Calculated properties

crystal, symmetry, theory, result
ScHf2TaCo8, R3m, r²SCAN, computed band gap with spin-orbit coupling 0.00 eV
U2C2S, C2/c, r²SCAN, states at Fermi level with spin-orbit coupling 0.67 per eV per atom
RbNpVO6, C2, r²SCAN, site moments (Np) 0.80 μB
Sr6Zn2In, Immm, r²SCAN, plasma frequency 1.95 eV; rms Fermi velocity 3.04 ×10⁵ m/s; resistivity times mean free path 42.6 ×10⁻¹⁶ Ω m²; lowest plasma frequency 1.81 eV; highest plasma frequency 2.04 eV; resistivity times mean free path along best axis 39.5 ×10⁻¹⁶ Ω m²
Ta3RhIr2, P4/mmm, r²SCAN, elastic constant (C11) 452 GPa; elastic constant (C12) 170 GPa; elastic constant (C13) 206 GPa; elastic constant (C33) 473 GPa; elastic constant (C44) 130 GPa; elastic constant (C66) 47.6 GPa
Sr2Pt(OH)8, P2_1/c, r²SCAN, formation energy -1.5 eV/atom
CsCdVO4, P21, r²SCAN, computed band gap 3.7 eV
Zr3Rh5, Cmcm, r²SCAN, formation energy -0.9 eV/atom